Calculated properties

PBEsol gives Ba3ZrSn2O9 [P-3m1] a mean electron mass of 0.33 m_e.